Simulation summary

[HSEsol] monoclinic Lu2TiNbO7 in Cm: net moment = 0.09 μB per atom
[GGA-PBEsol] orthorhombic GdCN2F in Cmcm, on the lattice of LaCN2F: net moment = 1.40 μB per atom
[LDA] Fe3Pt2Pd in P4/mmm, spins 120° spiral: net moment = 0.00 μB per atom
[HSE06] cubic VGaF3 in Pm-3m: net moment = 0.00 μB per atom
[GGA-PBEsol] orthorhombic Mn2IrAl2B2 in Cmmm, on the lattice of Mn2CoAl2B2: net moment = 0.10 μB per atom
[LDA] tetragonal AgLiMnAsTe4 in I-4: net moment = 0.51 μB per atom
[revTPSS] monoclinic Cu2MnSiS3Se in Cm: net moment = 0.62 μB per atom
[GGA-PBEsol] TiRhCoPb in R3m, on the lattice of TiRhCoSn: net moment = 0.00 μB per atom
[r²SCAN] NdScAs in I4/mmm (remark: doubtful: the cell isn't fully relaxed): net moment = 1.66 μB per atom
[HSE06] tetragonal CoNi12Ag3 in P4/mmm (remark: doubtful: the cells may be in different spin or electronic states, so their differences needn't come from the stated change): net moment = 0.66 μB per atom
[r²SCAN] tetragonal YbFe2Ge2 in I4/mmm, spins ferromagnetic (remark: doubtful): net moment = 1.03 μB per atom
[GGA-PBEsol] tetragonal CoPtNi2Cu4 in I4mm: net moment = 0.32 μB per atom
[BEEF-vdW] CrTa2Se4 in C2/m: net moment = 0.47 μB per atom
[SOGGA] monoclinic VSSe in Cm: net moment = 0.25 μB per atom
[LDA (VWN)] tetragonal Mn2FePtPd2 in P4mm, +3% uniaxial strain along [110] (remark: not the ground state): net moment = 2.03 μB per atom
[HSE06] triclinic RuCo3NiAg3 in P1, P1 order with 40% unlike pairs: net moment = 1.09 μB per atom